compound & space group & system & theory & remark & result \\
\hline
calcite-type AlBO$_3$ & - & temperature: 300, grain: 20, mass of: Al, mass: 58.9 & Boltzmann equation in r²SCAN, with Al's mass set to 58.9 & - & r2SCAN Boltzmann-transport lattice thermal conductivity κ$_{lat}$ at 300 K, averaged over x, y and z, with the mass of one element artificially changed 27.12 W/mK; largest eigenvalue of κ$_{lat}$ (r2SCAN, phonon BTE, T = 300 K, one element's mass altered) 27.50 W/mK; minimum over directions of the lattice thermal conductivity κ$_l$ at 300 K from r2SCAN Boltzmann transport with mass substitution on one element 26.35 W/mK; κ$_{lat}$ anisotropy ratio (max/min) at 300 K from the r2SCAN phonon BTE with mass substitution on a single element 1.04; direction-averaged κ$_L$ at 300 K without isotope scattering (r2SCAN phonon BTE, modified atomic mass for one element) 27.39 W/mK; average phonon linewidth-to-frequency ratio at 300 K from the r2SCAN Boltzmann transport equation with the mass of one element modified 0.82 % \\
LiAlSe2 & P-4m2 & temperature: 300, mass of: Li, mass: 24.3 & Boltzmann equation in r²SCAN+rVV10, with Li's mass set to 24.3 & - & r2SCAN Boltzmann-transport lattice thermal conductivity κ$_{lat}$ at 300 K, averaged over x, y and z, with the mass of one element artificially changed 15.32 W/mK; largest eigenvalue of κ$_{lat}$ (r2SCAN, phonon BTE, T = 300 K, one element's mass altered) 18.91 W/mK; minimum over directions of the lattice thermal conductivity κ$_l$ at 300 K from r2SCAN Boltzmann transport with mass substitution on one element 8.13 W/mK; κ$_{lat}$ anisotropy ratio (max/min) at 300 K from the r2SCAN phonon BTE with mass substitution on a single element 2.33; direction-averaged κ$_L$ at 300 K without isotope scattering (r2SCAN phonon BTE, modified atomic mass for one element) 16.22 W/mK; average phonon linewidth-to-frequency ratio at 300 K from the r2SCAN Boltzmann transport equation with the mass of one element modified 0.80 % \\
LiInSi & F-43m & temperature: 300, mass of: Li, mass: 1.0 & Boltzmann equation in r²SCAN+rVV10, with Li's mass set to 1 & - & r2SCAN Boltzmann-transport lattice thermal conductivity κ$_{lat}$ at 300 K, averaged over x, y and z, with the mass of one element artificially changed 32.95 W/mK; largest eigenvalue of κ$_{lat}$ (r2SCAN, phonon BTE, T = 300 K, one element's mass altered) 32.95 W/mK; minimum over directions of the lattice thermal conductivity κ$_l$ at 300 K from r2SCAN Boltzmann transport with mass substitution on one element 32.95 W/mK; κ$_{lat}$ anisotropy ratio (max/min) at 300 K from the r2SCAN phonon BTE with mass substitution on a single element 1.00; direction-averaged κ$_L$ at 300 K without isotope scattering (r2SCAN phonon BTE, modified atomic mass for one element) 33.83 W/mK; average phonon linewidth-to-frequency ratio at 300 K from the r2SCAN Boltzmann transport equation with the mass of one element modified 0.76 % \\
tetragonal Co$_4$CuGe$_5$Nb$_3$Ti$_2$ & I$\bar{4}$m2, #119 & temperature: 300, mass of: Ti, mass: 92.9 & Boltzmann equation in r²SCAN, with Ti's mass set to 92.9 & - & r2SCAN Boltzmann-transport lattice thermal conductivity κ$_{lat}$ at 300 K, averaged over x, y and z, with the mass of one element artificially changed 17.48 W/mK; largest eigenvalue of κ$_{lat}$ (r2SCAN, phonon BTE, T = 300 K, one element's mass altered) 20.19 W/mK; minimum over directions of the lattice thermal conductivity κ$_l$ at 300 K from r2SCAN Boltzmann transport with mass substitution on one element 12.06 W/mK; κ$_{lat}$ anisotropy ratio (max/min) at 300 K from the r2SCAN phonon BTE with mass substitution on a single element 1.67; direction-averaged κ$_L$ at 300 K without isotope scattering (r2SCAN phonon BTE, modified atomic mass for one element) 19.01 W/mK; average phonon linewidth-to-frequency ratio at 300 K from the r2SCAN Boltzmann transport equation with the mass of one element modified 0.41 % \\
tetragonal As$_2$Cd$_2$Mg & I4$_1$/acd, #142 & temperature: 300, mass of: Mg, mass: 65.4 & Boltzmann equation in r²SCAN+rVV10, with Mg's mass set to 65.4 & - & r2SCAN Boltzmann-transport lattice thermal conductivity κ$_{lat}$ at 300 K, averaged over x, y and z, with the mass of one element artificially changed 0.87 W/mK; largest eigenvalue of κ$_{lat}$ (r2SCAN, phonon BTE, T = 300 K, one element's mass altered) 0.92 W/mK; minimum over directions of the lattice thermal conductivity κ$_l$ at 300 K from r2SCAN Boltzmann transport with mass substitution on one element 0.75 W/mK; κ$_{lat}$ anisotropy ratio (max/min) at 300 K from the r2SCAN phonon BTE with mass substitution on a single element 1.22; direction-averaged κ$_L$ at 300 K without isotope scattering (r2SCAN phonon BTE, modified atomic mass for one element) 0.87 W/mK; average phonon linewidth-to-frequency ratio at 300 K from the r2SCAN Boltzmann transport equation with the mass of one element modified 3.93 % \\
CoBO3 & R-3c & temperature: 300, mass of: Co, mass: 27.0 & Boltzmann equation in r²SCAN, with Co's mass set to 27 & - & r2SCAN Boltzmann-transport lattice thermal conductivity κ$_{lat}$ at 300 K, averaged over x, y and z, with the mass of one element artificially changed 79.64 W/mK; largest eigenvalue of κ$_{lat}$ (r2SCAN, phonon BTE, T = 300 K, one element's mass altered) 80.19 W/mK; minimum over directions of the lattice thermal conductivity κ$_l$ at 300 K from r2SCAN Boltzmann transport with mass substitution on one element 78.55 W/mK; κ$_{lat}$ anisotropy ratio (max/min) at 300 K from the r2SCAN phonon BTE with mass substitution on a single element 1.02; direction-averaged κ$_L$ at 300 K without isotope scattering (r2SCAN phonon BTE, modified atomic mass for one element) 81.38 W/mK; average phonon linewidth-to-frequency ratio at 300 K from the r2SCAN Boltzmann transport equation with the mass of one element modified 0.30 % \\
rhombohedral BeO$_3$Si & R$\bar{3}$c, #167 & temperature: 300, mass of: Be, mass: 4.0 & Boltzmann equation in r²SCAN, with Be's mass set to 4 & - & r2SCAN Boltzmann-transport lattice thermal conductivity κ$_{lat}$ at 300 K, averaged over x, y and z, with the mass of one element artificially changed 14.66 W/mK; largest eigenvalue of κ$_{lat}$ (r2SCAN, phonon BTE, T = 300 K, one element's mass altered) 17.24 W/mK; minimum over directions of the lattice thermal conductivity κ$_l$ at 300 K from r2SCAN Boltzmann transport with mass substitution on one element 13.38 W/mK; κ$_{lat}$ anisotropy ratio (max/min) at 300 K from the r2SCAN phonon BTE with mass substitution on a single element 1.29; direction-averaged κ$_L$ at 300 K without isotope scattering (r2SCAN phonon BTE, modified atomic mass for one element) 14.69 W/mK; average phonon linewidth-to-frequency ratio at 300 K from the r2SCAN Boltzmann transport equation with the mass of one element modified 6.72 % \\
hexagonal OV & P6$_3$/mmc, #194 & temperature: 300, mass of: O, mass: 79.0 & Boltzmann equation in r²SCAN, with O's mass set to 79 & without scattering by spins & r2SCAN Boltzmann-transport lattice thermal conductivity κ$_{lat}$ at 300 K, averaged over x, y and z, with the mass of one element artificially changed 36.75 W/mK; largest eigenvalue of κ$_{lat}$ (r2SCAN, phonon BTE, T = 300 K, one element's mass altered) 46.87 W/mK; minimum over directions of the lattice thermal conductivity κ$_l$ at 300 K from r2SCAN Boltzmann transport with mass substitution on one element 31.70 W/mK; κ$_{lat}$ anisotropy ratio (max/min) at 300 K from the r2SCAN phonon BTE with mass substitution on a single element 1.48; direction-averaged κ$_L$ at 300 K without isotope scattering (r2SCAN phonon BTE, modified atomic mass for one element) 37.00 W/mK; lattice thermal conductivity along the a axis at 300 K from the Boltzmann transport equation in r2SCAN with the atomic mass of one element changed 31.70 W/mK \\
α-CuGaO$_2$ & - & temperature: 300, mass of: Cu, mass: 7.0 & Boltzmann equation in r²SCAN, with Cu's mass set to 7 & - & r2SCAN Boltzmann-transport lattice thermal conductivity κ$_{lat}$ at 300 K, averaged over x, y and z, with the mass of one element artificially changed 33.62 W/mK; largest eigenvalue of κ$_{lat}$ (r2SCAN, phonon BTE, T = 300 K, one element's mass altered) 42.02 W/mK; minimum over directions of the lattice thermal conductivity κ$_l$ at 300 K from r2SCAN Boltzmann transport with mass substitution on one element 29.42 W/mK; κ$_{lat}$ anisotropy ratio (max/min) at 300 K from the r2SCAN phonon BTE with mass substitution on a single element 1.43; direction-averaged κ$_L$ at 300 K without isotope scattering (r2SCAN phonon BTE, modified atomic mass for one element) 34.02 W/mK; average phonon linewidth-to-frequency ratio at 300 K from the r2SCAN Boltzmann transport equation with the mass of one element modified 1.54 % \\
rhombohedral CuNi$_4$ScSn$_5$Ti$_4$ & R3m, #160 & temperature: 300, mass of: Sn, mass: 72.6 & Boltzmann equation in r²SCAN, with Sn's mass set to 72.6 & - & r2SCAN Boltzmann-transport lattice thermal conductivity κ$_{lat}$ at 300 K, averaged over x, y and z, with the mass of one element artificially changed 12.19 W/mK; largest eigenvalue of κ$_{lat}$ (r2SCAN, phonon BTE, T = 300 K, one element's mass altered) 12.91 W/mK; minimum over directions of the lattice thermal conductivity κ$_l$ at 300 K from r2SCAN Boltzmann transport with mass substitution on one element 10.76 W/mK; κ$_{lat}$ anisotropy ratio (max/min) at 300 K from the r2SCAN phonon BTE with mass substitution on a single element 1.20; direction-averaged κ$_L$ at 300 K without isotope scattering (r2SCAN phonon BTE, modified atomic mass for one element) 12.71 W/mK; average phonon linewidth-to-frequency ratio at 300 K from the r2SCAN Boltzmann transport equation with the mass of one element modified 0.53 % \\
tetragonal Be$_4$Se$_5$Zn & I$\bar{4}$m2, #119 & temperature: 300, grain: 20, mass of: Zn, mass: 9.0 & Boltzmann equation in r²SCAN, with Zn's mass set to 9 & - & r2SCAN Boltzmann-transport lattice thermal conductivity κ$_{lat}$ at 300 K, averaged over x, y and z, with the mass of one element artificially changed 54.18 W/mK; largest eigenvalue of κ$_{lat}$ (r2SCAN, phonon BTE, T = 300 K, one element's mass altered) 62.95 W/mK; minimum over directions of the lattice thermal conductivity κ$_l$ at 300 K from r2SCAN Boltzmann transport with mass substitution on one element 36.65 W/mK; κ$_{lat}$ anisotropy ratio (max/min) at 300 K from the r2SCAN phonon BTE with mass substitution on a single element 1.72; direction-averaged κ$_L$ at 300 K without isotope scattering (r2SCAN phonon BTE, modified atomic mass for one element) 89.12 W/mK; average phonon linewidth-to-frequency ratio at 300 K from the r2SCAN Boltzmann transport equation with the mass of one element modified 0.33 % \\
rhombohedral In$_6$O$_{12}$Te & R$\bar{3}$, #148 & temperature: 300, mass of: In, mass: 45.0 & Boltzmann equation in r²SCAN, with In's mass set to 45 & - & r2SCAN Boltzmann-transport lattice thermal conductivity κ$_{lat}$ at 300 K, averaged over x, y and z, with the mass of one element artificially changed 6.30 W/mK; largest eigenvalue of κ$_{lat}$ (r2SCAN, phonon BTE, T = 300 K, one element's mass altered) 7.47 W/mK; minimum over directions of the lattice thermal conductivity κ$_l$ at 300 K from r2SCAN Boltzmann transport with mass substitution on one element 5.72 W/mK; κ$_{lat}$ anisotropy ratio (max/min) at 300 K from the r2SCAN phonon BTE with mass substitution on a single element 1.31; direction-averaged κ$_L$ at 300 K without isotope scattering (r2SCAN phonon BTE, modified atomic mass for one element) 6.31 W/mK; average phonon linewidth-to-frequency ratio at 300 K from the r2SCAN Boltzmann transport equation with the mass of one element modified 2.30 % \\